Within r²SCAN+U+rVV10, TlCu₃Br₈ (Pm) is found to have a mean Bader basin volume (Tl) of 19.5 Å³, a mean Bader basin volume (Cu) of 13.9 Å³ and a mean Bader basin volume (Br) of 32.7 Å³.